DFT results

rev-vdW-DF2//r2SCAN+rVV10 gives the reaction OH(surface) + HCl(g) → Cl(surface) + H2O(g) on hydroxylated β-Ga2O3(010), with 5.8 terminal OH and 5.8 bridging OH per nm², after replacing 8.7 OH per nm² by Cl (1.37 nm² cell) (remark: not checked against measurements; a rebuilt layer, which a real surface needn't reach) an average reaction energy from zero to this coverage of -0.14 eV and a mean energy change of the reaction on going from 5.8 nm⁻² to this coverage of 0.26 eV.
RPBE//r2SCAN+rVV10 predicts that the reaction F(g) → F(surface) on initially clean Ir(111) after adsorption of 5.2 F atoms per nm² (0.76 nm² cell) (remark: r2SCAN+rVV10 missed its lab check) has an average reaction energy from zero to this coverage of -3.10 eV.
RPBE//r2SCAN+rVV10 gives the reaction S(g) → S(surface) on initially clean Cu(111) after adsorption of 18.2 S atoms per nm² (0.66 nm² cell) (remark: r2SCAN+rVV10 missed its lab check; a rebuilt layer, which a real surface needn't reach) an average reaction energy from zero to this coverage of -3.28 eV.
HSE06//r2SCAN+rVV10 predicts that the reaction Cl(g) → Cl(surface) on originally adsorbate-free Si(100) with buckled dimer rows in p(2×2) order, with 3.4 Cl nm⁻² added by adsorption (1.18 nm² cell) (remark: r2SCAN+rVV10 missed its lab check on metals) has an average reaction energy from zero to this coverage of -3.97 eV.
r2SCAN+rVV10 predicts that the reaction 1/2 F2(g) → F(surface) on NiSi(010) (Pnma, b < a and b < c) with 0.9 F atoms per nm² adsorbed on the clean surface (1.13 nm² cell) (remark: not checked against measurements; a rebuilt layer, which a real surface needn't reach; the starting surface has a lower form) has an average reaction energy from zero to this coverage of -4.71 eV.
RPBE//r2SCAN+rVV10 predicts that the reaction O(surface) + 2 HBr(g) → 2 Br(surface) + H2O(g) on initially bare wurtzite ZnO(10-10), after replacing 6.0 O per nm² by 2 Br each (1.34 nm² cell) (remark: not checked against measurements) has an average reaction energy from zero to this coverage of -1.44 eV and a mean energy change of the reaction on going from 4.5 nm⁻² to this coverage of -0.40 eV.
HSE06//r2SCAN+rVV10 gives the reaction N(surface) + 3 HBr(g) → 3 Br(surface) + NH3(g) on initially bare AlN(10-10), after replacing 4.3 N per nm² by 3 Br each (0.93 nm² cell) (remark: not checked against measurements; a rebuilt layer, which a real surface needn't reach) an average reaction energy from zero to this coverage of -2.78 eV and a mean energy change of the reaction on going from 3.2 nm⁻² to this coverage of -1.03 eV.
HSE06//r2SCAN+rVV10 predicts that the reaction O(surface) + 2 HF(g) → 2 F(surface) + H2O(g) on initially clean α-Al2O3(0001) slab in which 0.7 oxygen atoms per nm² have each been exchanged for 2 F (1.37 nm² cell) (remark: not checked against measurements) has an average reaction energy from zero to this coverage of -2.43 eV.
rev-vdW-DF2//r2SCAN+rVV10 gives the reaction 1/2 H2(g) → H(surface) on 4H-SiC(0001), with one H on each top Si atom, after adsorbing 12.2 H per nm² (0.98 nm² cell) (remark: r2SCAN+rVV10 missed its lab check on metals; a rebuilt layer, which a real surface needn't reach; on the hexagonally stacked one of this polytype's two terraces) an average reaction energy from zero to this coverage of 0.20 eV and a mean energy change of the reaction on going from 8.1 nm⁻² to this coverage of 0.29 eV.
HSE06//r2SCAN+rVV10 predicts that the reaction NH2(surface) + HF(g) → F(surface) + NH3(g) on NH2/NH-terminated β-Si3N4(0001) (6.0/6.0 per nm²) after swapping 0.7 NH2 per nm² for F (1.50 nm² cell) (remark: not checked against measurements) has an average reaction energy from zero to this coverage of -1.06 eV.
r2SCAN+rVV10 gives the reaction OH(surface) + HCl(g) → Cl(surface) + H2O(g) on rearranged form of hydroxylated hexagonal La2O3(0001), with OH, after replacing 0.8 OH per nm² by Cl (1.20 nm² cell) (remark: not checked against measurements) an average reaction energy from zero to this coverage of -1.46 eV.
RPBE//r2SCAN+rVV10 gives the reaction H2S(g) → S(surface) + H2(g) on initially clean Al(110) after adsorption of 1.1 S atoms per nm² (0.90 nm² cell) (remark: r2SCAN+rVV10 missed its lab check) an average reaction energy from zero to this coverage of -1.39 eV.